DFT results

When CoPd2Ni6 (space group C2/m) is calculated with r²SCAN, the net spin moment is 0.8 μB per atom. When tetragonal BaMg2AgSi (space group I4mm) (+2% biaxial strain in the (001) plane) is calculated with r²SCAN, the theoretical energy band gap is 0.0 eV.